AgPd6AuSn4 [P-3m1] was studied in r²SCAN, where its DOS near EF (about ±0.4 eV) equals 0.362 states/eV per atom. Sr3Ir2O7 [No. 68] was studied in r2SCAN+rVV10 (remark: doubtful), where its DOS near EF (about ±0.4 eV) equals 0.508 states/eV per atom.